Calculated properties

When a H interstitial defect in monoclinic Nb2Te3 (No. 12) is calculated with r2SCAN+rVV10, the binding energy of one added H atom is -0.03 eV, the volume that one added H atom takes up is 3.3 Å³ and the change of the cell's net moment with one H atom added is 0.00 μB.

We ran r²SCAN on a H interstitial defect in tetragonal Mg6Si2Sr (No. 123) and found that its binding energy of one added H atom is -0.03 eV, its volume that one added H atom takes up is 1.4 Å³ and its change of the cell's net moment with one H atom added is 0.00 μB.

When a H interstitial defect in orthorhombic GaNiZn (No. 62) is calculated with r²SCAN, the binding energy of one added H atom is -0.56 eV, the volume that one added H atom takes up is 8.5 Å³ and the change of the cell's net moment with one H atom added is 0.00 μB.

We ran r²SCAN on a H interstitial defect in akimotoite (MgO3Si) and found that its binding energy of one added H atom is -3.50 eV, its volume that one added H atom takes up is 2.6 Å³ and its change of the cell's net moment with one H atom added is 1 μB.

We ran r²SCAN on a H interstitial defect in Ti3P-type SiTa3 and found that its binding energy of one added H atom is 0.41 eV, its volume that one added H atom takes up is 2.2 Å³ and its change of the cell's net moment with one H atom added is 0.00 μB.

We ran r2SCAN+rVV10 on a H interstitial defect in orthorhombic BiIn2Te3 (No. 71) and found that its binding energy of one added H atom is -0.91 eV, its volume that one added H atom takes up is 10.0 Å³ and its change of the cell's net moment with one H atom added is 0.00 μB.

We ran r²SCAN on a H interstitial defect in monoclinic Dy2O3 and found that its binding energy of one added H atom is -2.29 eV.

When a H interstitial defect in rhombohedral NOZr6 (No. 155) is calculated with GGA-PBEsol, the binding energy of one added H atom is 0.85 eV, the volume that one added H atom takes up is 0.7 Å³ and the change of the cell's net moment with one H atom added is 0.00 μB.

When a H interstitial defect in orthorhombic Ni4Si4U3 (No. 71) is calculated with r²SCAN, the binding energy of one added H atom is 0.68 eV, the volume that one added H atom takes up is 0.9 Å³ and the change of the cell's net moment with one H atom added is -0.08 μB.

When a H interstitial defect in orthorhombic BNZr2 (No. 63) is calculated with r²SCAN, the binding energy of one added H atom is -0.19 eV, the volume that one added H atom takes up is 1.9 Å³ and the change of the cell's net moment with one H atom added is 0.00 μB.

When interstitial H in ZnTi4N3 (P63/mmc) is calculated with r²SCAN, the binding energy of one added H atom is 0.40 eV, the volume that one added H atom takes up is -0.8 Å³ and the change of the cell's net moment with one H atom added is 0.00 μB.

We ran r²SCAN on a H interstitial defect in hexagonal AlC2Nb3 (No. 194) and found that its binding energy of one added H atom is -0.29 eV, its volume that one added H atom takes up is 0.6 Å³ and its change of the cell's net moment with one H atom added is 0.00 μB.